{"compound": "SrLa2PbO6", "space_group": "R-3", "method": "PBEsol+D3", "mean electron mass [electron masses]": 0.59}
{"compound": "CaPb2Hf3O9", "space_group": "Cmmm", "system": "at 1.5 GPa", "method": "r2SCAN", "mean electron mass [electron masses]": 0.58}
{"compound": "calcium metavanadate (CaV₂O₆)", "space_group": "No. 12", "system": "under uniaxial strain of -1.5% in the [010] direction, other dimensions fixed", "method": "PBEsol", "remark": "doubtful", "mean electron mass [electron masses]": 4.43}
{"compound": "selenium monosulfide (SeS)", "space_group": "No. 1", "system": "+2% biaxial strain parallel to (001)", "method": "r²SCAN+D3(BJ)", "remark": "doubtful: it relaxed to a cell whose proportions differ from the given one's by over 8%", "mean electron mass [electron masses]": 0.86}
{"compound": "BeLiNaGeSe₄", "space_group": "No. 82", "method": "r2SCAN", "mean electron mass [electron masses]": 0.69}
{"compound": "ordered Ga₀.₈₇₅Al₀.₁₂₅S", "space_group": "No. 156", "system": "-1% biaxial strain parallel to (0001)", "method": "r²SCAN+D3(BJ)", "mean electron mass [electron masses]": 0.70}
{"compound": "alpha-quartz GeO2", "space_group": "P3121", "system": "-2% uniaxial strain along [0001]", "method": "AM05", "mean electron mass [electron masses]": 0.43}
{"compound": "C₆H₃Cl₃", "space_group": "No. 15", "system": "-1.6% biaxial strain parallel to (001)", "method": "rVV10", "remark": "doubtful", "mean electron mass [electron masses]": 2.87}